## scandium-doped zinc blende ZnO, 12.5% of cation sites, with vacancy compensation on 6.25% of cation sites, stress-free, one quasi-random Zn39Sc6O48 cell
DFT-LDA results
remark: the same calculation in HSE06 missed its lab check
computed electronic band gap (counting any defect levels): 1.06 eV